DFT results

r²SCAN+D3(BJ) run on Pt5PdTe4S8 (P1) finished: mean distance from Te to its 3 nearest neighbours = 2.622 Å